Ge4MoReN8 (space group Pmma) by r2SCAN -> lowest plasma energy E_p over electric-field directions 0.07 eV, second-largest principal plasma energy ħω_p as a fraction of the largest 0.65, flat-surface absorptance averaged over the solar spectrum 75 %, light transmittance τ_v of a layer of thickness 200 nm under daylight illumination 13 %, localised surface plasmon Q factor (−ε_1/ε_2) for 555 nm light 0.00, optical reflectivity at a wavelength of 555 nm 24 %
VReS4 (space group Pnma) by r²SCAN+rVV10 -> bulk modulus K 54 GPa
Ga3Al7Se15 (space group Cc) by r2SCAN -> bulk modulus K 33 GPa
Li2Ga3AlAs2Te4 (space group Cm) by an optimally tuned hybrid (PBE-based, with a spin-orbit correction) -> calculated difference between the minimum direct gap and the fundamental gap with the optimally tuned hybrid functional 0.00 eV
orthorhombic perovskite sodium magnesium hydride by r2SCAN -> bulk modulus K 41 GPa
Cs4Si4Te3Se7 (space group Cc), (110)-oriented surface by r²SCAN+rVV10 -> surface energy σ 0.21 J m⁻²
Mg2Pd (space group P6222), (11-20)-oriented surface by r2SCAN -> work function φ 3.79 eV
MgHg6 (space group R-3) by r2SCAN -> crystal density 11.74 g/cc, cohesive energy E_c 0.68 eV atom⁻¹, total DOS at the Fermi energy 0.31 per eV per atom